compound & case & functional & remark & result \\
\hline
m-ZrO2 (001) slab in vacuum (P21/c, 4 cation layers) & relaxed in-plane lattice parameters, as-cut surface areas, clean surfaces & r²SCAN+rVV10 & not checked against measurements; the film left that phase as it relaxed, and what it became depends on the search & mean cation Bader charge in cation layer 1 (counted from the surface, mean of both faces) 2.62 e; mean cation Bader charge in cation layer 2 (counted from the surface, mean of both faces) 2.65 e \\
unsupported (111) nanosheet comprising 6 cationic layers of orthorhombic Pca21-HfO2 & polar c axis, bare surfaces & r²SCAN+rVV10 & not checked against measurements & mean cation Bader charge in cation layer 1 (counted from the polarization's positive face) 2.63 e; mean cation Bader charge in cation layer 2 (counted from the polarization's positive face) 2.66 e; mean cation Bader charge in cation layer 3 (counted from the polarization's positive face) 2.66 e; mean cation Bader charge in cation layer 4 (counted from the polarization's positive face) 2.66 e; mean cation Bader charge in cation layer 5 (counted from the polarization's positive face) 2.67 e; mean cation Bader charge in cation layer 6 (counted from the polarization's positive face) 2.64 e \\
unsupported (011) nanosheet comprising 3 cationic layers of orthorhombic Pca21-Hf0.5Zr0.5O2 & bulk P_s along c, interleaved Hf and Zr atomic layers, nothing adsorbed, faces named from the direction of P_s as cut & r²SCAN+rVV10 & not checked against measurements; the film left that phase as it relaxed, and what it became depends on the search & mean cation Bader charge in cation layer 1 (counted from the polarization's positive face) 2.58 e; mean cation Bader charge in cation layer 2 (counted from the polarization's positive face) 2.63 e; mean cation Bader charge in cation layer 3 (counted from the polarization's positive face) 2.58 e \\
free-standing brookite TiO2 nanosheet with (001) faces and 6 cation layers & ε_∥ = -2% (biaxial), both faces clean, (hkl) in the 9.2 × 5.4 × 5.1 Å setting & r²SCAN+rVV10 & not checked against measurements & mean cation Bader charge in cation layer 1 (counted from the surface, mean of both faces) 2.28 e; mean cation Bader charge in cation layer 2 (counted from the surface, mean of both faces) 2.34 e; mean cation Bader charge in cation layer 3 (counted from the surface, mean of both faces) 2.35 e \\
(001) slab in vacuum with 8 cation layers cleaved from bulk θ-Al2O3 (space group C2/m) & indices in the a, b, c = 11.8, 2.9, 5.6 Å setting, adsorbate-free & r²SCAN+rVV10 & not checked against measurements & mean cation Bader charge in cation layer 1 (counted from the surface, mean of both faces) 2.49 e; mean cation Bader charge in cation layer 2 (counted from the surface, mean of both faces) 2.50 e; mean cation Bader charge in cation layer 3 (counted from the surface, mean of both faces) 2.50 e; mean cation Bader charge in cation layer 4 (counted from the surface, mean of both faces) 2.50 e \\
free-standing wurtzite (P6_3mc) AlN(0001) slab with 6 cation layers & 2×2 cell, adsorbates: OH⁻ (positive face) and H⁺ (negative face), coverage 4 per 33 Å² on each face & r²SCAN+rVV10 & not checked against measurements & mean cation Bader charge in cation layer 1 (counted from the polarization's positive face) 2.47 e; mean cation Bader charge in cation layer 2 (counted from the polarization's positive face) 2.43 e; mean cation Bader charge in cation layer 3 (counted from the polarization's positive face) 2.41 e; mean cation Bader charge in cation layer 4 (counted from the polarization's positive face) 2.41 e; mean cation Bader charge in cation layer 5 (counted from the polarization's positive face) 2.41 e; mean cation Bader charge in cation layer 6 (counted from the polarization's positive face) 2.41 e \\
free-standing wurtzite (P6_3mc) ZnO(10-10) slab with 6 cation layers & (2×1) surface cell, 1 extra O in peroxide form per face per 34 Å² & r²SCAN+rVV10 & not checked against measurements & mean cation Bader charge in cation layer 1 (counted from the surface, mean of both faces) 1.26 e; mean cation Bader charge in cation layer 2 (counted from the surface, mean of both faces) 1.27 e; mean cation Bader charge in cation layer 3 (counted from the surface, mean of both faces) 1.27 e \\